DFT results

| Compound | Symmetry | Theory | n-type Fermi surface complexity factor N_v*K* from G0W0 | Smallest principal electron effective mass (G₀W₀) [m0] | G0W0 electron effective mass along the heaviest direction [m0] | Assured electron complexity factor (G0W0) | Assured electron density-of-states effective mass (G0W0) [m0] |
|---|---|---|---|---|---|---|---|
| alpha-lead(II) oxide | P4/nmm | G0W0 from r2SCAN | 2.3 | 0.36 | 0.43 | 2.3 | 0.66 |
| monoclinic CsTeSe3 | P2_1/c | G0W0 from r2SCAN | 2.7 | 0.31 | 2.23 | 2.7 | 1.07 |
| monoclinic Ag2HgSiTeS3 | Cm | G0W0 from r2SCAN | 1 | 0.18 | 0.25 | 1 | 0.20 |
| KAg2AsO4 | I-42m | G0W0 from r2SCAN | 0.9 | 0.29 | 0.36 | 0.9 | 0.30 |
| trigonal Cd5Te4Se | P3m1 | G0W0 from r2SCAN | 0.9 | 0.14 | 0.22 | 0.9 | 0.15 |
| Ag2In2SeS3 | C2 | G0W0 from r2SCAN | 0.9 | 0.14 | 0.16 | 0.9 | 0.14 |
| orthorhombic HfSnS3 (hafnium tin sulfide) | Pnma | G0W0 from r2SCAN | 3.3 | 0.24 | 3.74 | 3.3 | 1.41 |
| orthorhombic perovskite sodium tantalate | Pnma | G0W0 from r2SCAN | 1.3 | 0.39 | 0.66 | 1.3 | 0.61 |